- AgGa2BiTe2 (I-4m2): DFT-PBEsol bulk modulus B 45 GPa
- LaNi2BiC (Cmcm): MACE-MPA-0 (machine-learned potential) bulk modulus B 73 GPa
- ordered MgS0.25Te0.75 (Amm2): DFT (LDA) bulk modulus B 42 GPa
- Cs2Ag2TiS4 (C222): DFT-PBEsol bulk modulus B 28 GPa
- V5Pd (Cmmm): MEAM (force field) (remark: doubtful: it relaxed to a cell whose proportions differ from the given one's by over 8%) bulk modulus B 176 GPa
- In3Al2GaP5Bi (Cm): PET-OMAD-S+D3(BJ) (machine-learned potential) bulk modulus B 68 GPa
- Cu2TlGaSe4 (I-4): DFT (LDA) bulk modulus B 71 GPa
- In3Ga2AsSb4 (R3m): DFT-PBEsol bulk modulus B 48 GPa
- Ti4ZrC4 (I4/m): MACE-MPA-0 (machine-learned potential) bulk modulus B 215 GPa
- Pb3HfTi2O9 (P4mm): MACE-MPA-0 (machine-learned potential) bulk modulus B 69 GPa
- CaEu2La3Zn3In3 (Imm2): PET-OMat-S (machine-learned potential) bulk modulus B 38 GPa
- Na3InCl6 (R-3): DFT-PBEsol bulk modulus B 22 GPa
- ordered GeTe0.25Se1.75 (P3m1): DFT (r2SCAN) bulk modulus B 26 GPa
- Cu2Ga2Se3Te (C2): DFT-PBEsol bulk modulus B 67 GPa
- Na2Li2Ca4SbAsP2 (Pm): PET-MAD-S 1.6 (machine-learned potential) bulk modulus B 37 GPa
- Al3N2P (Imm2): DFT-PBEsol bulk modulus B 146 GPa
- Pd7Au (Fm-3m): DFT-PBEsol bulk modulus B 201 GPa
- Sr2RhAl (R3m): DFT-PBEsol bulk modulus B 27 GPa
- Hf2InN (R-3m): DFT-PBEsol bulk modulus B 154 GPa
- IrPt3Si8 (Pm-3m): DFT-PBEsol bulk modulus B 180 GPa
- YInN2 (I-42d): MACE-MPA-0 (machine-learned potential) bulk modulus B 101 GPa
- AlScZr2 (P4mm): MACE-MPA-0 (machine-learned potential) bulk modulus B 86 GPa
- NiTa (P4/nmm): DFT (LDA) bulk modulus B 244 GPa
- NbGeP (P4/nmm): PET-MAD-S 1.6 (machine-learned potential) bulk modulus B 137 GPa
- AlSc2Zr (P4/mmm): PET-MAD-S 1.6 (machine-learned potential) bulk modulus B 71 GPa
- Cs2NaCdF6 (Fm-3m): DFT-PBEsol bulk modulus B 37 GPa
- Sc2GaAlN4 (C2/m): PET-OMat-S+D3(BJ) (machine-learned potential) bulk modulus B 218 GPa
- AlB2N2P (I-4m2): DFT (r2SCAN) bulk modulus B 221 GPa
- AuAgIn3Sn (Pmm2): hybrid DFT (HSE06) bulk modulus B 59 GPa
- RePt3 (I4/mmm): MACE-MPA-0 (machine-learned potential) bulk modulus B 324 GPa
- Ca2LaS3 (P-3m1): hybrid DFT (HSE06) bulk modulus B 67 GPa
- RbBC (P63/mmc): PET-MAD-S 1.6 (machine-learned potential) bulk modulus B 120 GPa